Formula	Symmetry	System	observed	Functional	Remark	Result
Hf2CuAl3	Cm	-	-	MACE-MPA-0 (machine-learned potential)	-	modulus of rigidity (Hill average) 62.80 GPa; polycrystalline Young's modulus (Hill) 160.7 GPa
CdZnO2	Pmc21, orthorhombic	(0 1 0) facet, slab thickness = 6.1 Å	-	MACE-MPA-0+D3(BJ) (machine-learned potential)	-	surface formation energy 0.9 J/m²
GeMg2Se3	P-3m1, trigonal	(11-20) facet, slab thickness = 7.9 Å	-	hybrid DFT (HSE06)	-	theoretical min. direct gap 1.910 eV
K2NaGaAs2	C2/c, monoclinic	Pb(Ga) center, 1/4 substitution	-	HSEsol	doubtful	theoretical largest E_g near the Fermi energy 0.395 eV; total magnetic moment per cell 0.994 μB
rock-salt AgCl	Fm-3m, cubic	(0 0 1) facet, slab thickness = 10.9 Å	AgCl (Fm-3m): electron affinity 3 eV	DFT (r2SCAN)	-	conduction band minimum below the vacuum level 4.1 eV
BiTeI	P63mc, hexagonal	free-standing 2D crystal, 2-layer slab	-	PBEsol+D3	doubtful	conduction band minimum below the vacuum level 3.9 eV
Ga4AlAs5	R3m, rhombohedral	-	Al0.2Ga0.8As (alloy, F-43m): band gap 1.7 eV (film, host layers of quantum well solar cell)	DFT-PBE	-	theoretical largest E_g near the Fermi energy 0.359 eV; theoretical energy gap between occupied and unoccupied states 0.359 eV
Sc4InAlGa2N8	P2/m	-	-	DFT (r2SCAN)	-	enthalpy of formation -1.2 eV atom⁻¹
hcp Zn	-	(10-10) facet, slab thickness = 9.1 Å	Zn (P63/mmc): mean surface energy 0.83 J/m² (solid-vapor, at the melting point)	PBE+D3	-	surface formation energy 1.0 J/m²
Nb6AlSiC4	P-6m2, hexagonal	Pb(Al) center, 1/4 substitution	-	DFT (r2SCAN)	-	density of states within about 0.4 eV of the Fermi energy 0.402 states/eV per atom
CrPd3Co2O6	C2/m, monoclinic	(0 1 0) facet, slab thickness = 8.5 Å	-	DFT-PBEsol	-	density of states within about 0.2 eV of the Fermi energy 0.628 states/eV per atom; spin polarisation in the vicinity of the Fermi level 4.29 %; largest local magnetic moment (spin contribution) 2.000 μB
maslovite (PtBiTe)	-	(0 0 1) facet, slab thickness = 10.1 Å	-	DFT-PBE	-	nearest-neighbor distance averaged over all atoms 2.729 Å; distance between the top and bottom atomic planes of the slab 8.438 Å; separation of the closest pair of atoms 2.688 Å
WMoGeSi3	Amm2, orthorhombic	-	-	PBE+rVV10L	doubtful	density of states within about 0.2 eV of the Fermi energy 0.102 states/eV per atom
D022 NbAl3	I4/mmm, tetragonal	(1 0 0) facet, slab thickness = 3.8 Å	-	DFT-PBEsol	-	surface formation energy 2.2 J/m²
AgNO2	Imm2, orthorhombic	free-standing 2D crystal, 1-layer	-	HSE06@PBE	-	theoretical min. direct gap 3.336 eV
CdMg2ZnTe4	Pm, monoclinic	-	-	DFT-PBEsol	-	bulk modulus B 40 GPa
orthorhombic SrH2	-	(0 0 1) facet, slab thickness = 10.8 Å	-	RPBE	doubtful: it includes the strain energy of another functional's geometry	surface formation energy 0.4 J/m²
zinc-blende AlSb	-	(1 1 0) facet, slab thickness = 15.2 Å	electron affinity 3.65 eV (single crystal, (110) face, photoelectric threshold minus gap)	LAK	-	conduction band minimum below the vacuum level 4.1 eV
cubic spinel CdIn2O4	-	neutral v(Cd) center, 28-atom supercell, referenced to the pure elements	-	DFT-PBE	-	formation enthalpy 5.5 eV
Mn2InB2	Cmmm, orthorhombic	(1 0 0) facet, slab thickness = 8.6 Å	-	rev-vdW-DF2	doubtful: it includes the strain energy of another functional's geometry	surface formation energy 2.7 J/m²
Mg3ZnF8	Immm, orthorhombic	-	-	DFT (r2SCAN)	-	average distance from Zn to its 6 nearest neighbors 2.029 Å
Rb2ClI	P4/mmm, tetragonal	(1 1 0) facet, slab thickness = 14.6 Å	-	DFT-PBEsol	-	theoretical min. direct gap 3.656 eV
Mg2TiSiO6	R3, rhombohedral	-	-	MACE-MPA-0 (machine-learned potential)	-	polycrystalline shear wave velocity 5.166 km s⁻¹; elastic-constant Debye temperature T_D 805.2 K
IrPd2NiGe2	P-4m2, tetragonal	neutral Ge(Ir) center, 24-atom supercell, referenced to the pure elements	-	DFT-PBE	-	formation enthalpy 1.5 eV